r²SCAN gives rhombohedral Li2MgHf2N4 (No. 166) a density ρ of 7.96 g/cm3 and an E_coh per atom of 5.60 eV atom⁻¹. r2SCAN+rVV10 gives triclinic Ca2Pb2Mg2WTeO12 (No. 1) a density ρ of 7.18 g/cm3, an energy above the lowest-energy combination of other phases of 16 meV atom⁻¹ and an E_coh per atom of 5.34 eV atom⁻¹.